DFT results

According to PBEsol, on the structure from HSE06, K2TiSi3O9 in P63/m has an electronic dielectric constant calculated with PBEsol of 3.18.